Computed values

With rev-vdW-DF2, we obtain for an ordered monolayer of the carboxylic acid C12H22O2 (R-COOH → RCOO* + H*, R = undec-10-enyl, H* on a surface anion) on clean AlN(10-10) surface (surface density 3.24 molecules per nm², 1 in each cell) (remark: this kind of calculation missed its lab check) a ML thickness (top atom of uncoated substrate to top atom of film, leaving out H) of 10.8 Å.
With r2SCAN, we obtain for a Zn atom (bonded to 4 O; 3.30 Å from the defect) at an O vacancy (charge +2; the missing O was bonded to 2 Ga and 1 Zn; nearest metals Zn at 2.2 Å, Ga at 2.4 Å, Ga at 2.9 Å, Zn at 3.3 Å and Ga at 3.3 Å) in amorphous Ga-Zn-O with Ga:Zn = 5:1 (remark: such values missed their lab check; a learned potential made the glass; includes a lasting rearrangement of the glass) a C_Q (e²qQ/h) of ⁶⁷Zn of 34.0 MHz and a η (EFG) of 0.60.
With G0W0@ωB97X-D3(BJ)//ωB97X-D3(BJ), we obtain for gaseous GeCl3(hfac) (name: trichloro(hexafluoroacetylacetonato)germane) (remark: not checked against measurements) a binding energy of occupied level 23, counted from the highest, with levels of like energy grouped of 20.7 eV, a binding energy of occupied level 24, counted from the highest, with levels of like energy grouped of 20.7 eV, a binding energy of occupied level 25, counted from the highest, with levels of like energy grouped of 21.5 eV, a binding energy of occupied level 26, counted from the highest, with levels of like energy grouped of 22.6 eV, a binding energy of occupied level 27, counted from the highest, with levels of like energy grouped of 24.2 eV and a binding energy of occupied level 28, counted from the highest, with levels of like energy grouped of 25.1 eV.
With LAK on r²SCAN geometries, we obtain for an In atom (bonded to 5 O; 3.60 Å from the defect) at an O vacancy (charge +2; the missing O was bonded to 4 In; nearest metals In at 1.8 Å, In at 2.4 Å, In at 2.9 Å, In at 3.0 Å and Zn at 3.2 Å) in amorphous In-Zn oxide (In:Zn = 5:1) (remark: such values missed their lab check, which had only other elements; a learned potential made the glass) a ¹¹⁵In NMR quadrupolar coupling parameter C_Q of -112 MHz.
Calculations on a Mn dopant on a Hf site in HfSiO4 (I4_1/amd, #141) (charge -1, spin 2, about C2v symmetry, nucleus: O with 1 Si at 1.64 Å, 1 Mn at 1.97 Å and 1 Hf at 2.28 Å, 1.97 Å from the atom with the most spin, mean of 2 alike) with HSE06 yield a ¹⁷O A-tensor eigenvalue of smallest magnitude of 2.17 MHz, an oxygen-17 hyperfine interaction tensor eigenvalue with the middle absolute value of 3.63 MHz, a ¹⁷O HFC principal value Aii (greatest in magnitude) of 6.86 MHz and a core-polarisation term of the isotropic ¹⁷O HFCC of -0.67 MHz.
Calculations on polar orthorhombic (Pca21) Hf0.75Zr0.25O2 with Ba on 3.12% of the cation sites and compensating vacancies on 1.56% of the O sites (at zero stress, one Hf23Zr8BaO63 SQS realization, spatially uniform switching, roles of polar and spacer layers exchanged) with r²SCAN+rVV10 (remark: not checked against measurements) yield an energy of the switched state relative to the initial state, with the dopant sites unchanged of 29.2 meV per formula unit and a half the switched polarization along c of 48.9 μC/cm2.
With r²SCAN on r²SCAN+rVV10 geometries, we obtain for a Mo atom (in F5Mo; bonded to 5 F, and to O of the surface) of reacted MoF6 (split into F5Mo (on O) and F (on Hf)) on aminated monoclinic HfO2(001), with 3.8 bridging NH2 and 3.8 bridging OH per nm² (coverage 0.95 per nm²) (remark: the surface is metastable, as it has a lower form; other products may be lower) an atoms-in-molecules (AIM) charge on Mo in the ground state of 3.09 e.
With LAK on r²SCAN geometries, we obtain for a Zn atom (bonded to 4 O; to 5 O without the defect; 2.07 Å from the defect) at an O vacancy holding two H (charge 0; as two H on metals; the missing O was bonded to 1 In, 1 Ga and 1 Zn; nearest metals Ga at 1.7 Å, Zn at 2.1 Å, In at 2.3 Å, Ga at 3.3 Å and Ga at 3.7 Å) in a-InGaZnO (In:Ga:Zn = 1:4:1) (remark: such values missed their lab check; a learned potential made the glass; the sign means little, as η is near 1) a C_Q (e²qQ/h) of ⁶⁷Zn of -8.0 MHz.